| Formula | Symmetry | Case | Functional | Remark | Result |
|---|---|---|---|---|---|
| β-N4Si3 | P63/m | Mg replacing Si, net spin 1 μB at charge -1 and 0 μB at charge -2 | HISS | such values missed their lab check | relaxation energy (charge -1, from the geometry of charge -2) 0.96 eV; Huang Rhys factor (charge -1, from the geometry of charge -2) 12; effective phonon energy (charge -1, along the -1/-2 configuration coordinate) 71 meV; relaxation energy (charge -2, from the geometry of charge -1) 1.06 eV; Huang Rhys factor (charge -2, from the geometry of charge -1) 12; effective phonon energy (charge -2, along the -1/-2 configuration coordinate) 80 meV |
| baddeleyite-type HfO2 | - | Mn replacing Hf, net spin 3 μB at charge 0 and 4 μB at charge -1 | r²SCAN | such values missed their lab check | relaxation energy (charge 0, from the geometry of charge -1) 1.11 eV; Huang Rhys factor (charge 0, from the geometry of charge -1) 26; effective phonon energy (charge 0, along the 0/-1 configuration coordinate) 37 meV; relaxation energy (charge -1, from the geometry of charge 0) 1.23 eV; Huang Rhys factor (charge -1, from the geometry of charge 0) 30; effective phonon energy (charge -1, along the 0/-1 configuration coordinate) 36 meV |
| Si | - | substitutional Zn impurity, net spin 2 μB at charge 0 and 1 μB at charge -1 | HSE06 | the spin is unsure; from an extrapolated curve; such values missed their lab check | relaxation energy (charge 0, from the geometry of charge -1) 0.10 eV; Huang Rhys factor (charge 0, from the geometry of charge -1) 5.4 |
| α-quartz SiO2 | P3221 | Y on Si's site, net spin 1 μB at charge 0 and 0 μB at charge -1 | DD-r2SCAN | it has rearranged away from the named sites; such values missed their lab check | relaxation energy (charge 0, from the geometry of charge -1) 1.69 eV; relaxation energy (charge -1, from the geometry of charge 0) 3.07 eV |
| 4H-CSi | - | Be replacing C, on the quasi-cubic site of C, net spin 0 μB at charge +4 and 1 μB at charge +3 | HISS | it has rearranged away from the named sites; an unsure charge correction; such values missed their lab check | relaxation energy (charge +4, from the geometry of charge +3) 0.55 eV; Huang Rhys factor (charge +4, from the geometry of charge +3) 11; effective phonon energy (charge +4, along the +4/+3 configuration coordinate) 46 meV; relaxation energy (charge +3, from the geometry of charge +4) 0.54 eV; Huang Rhys factor (charge +3, from the geometry of charge +4) 10; effective phonon energy (charge +3, along the +4/+3 configuration coordinate) 48 meV |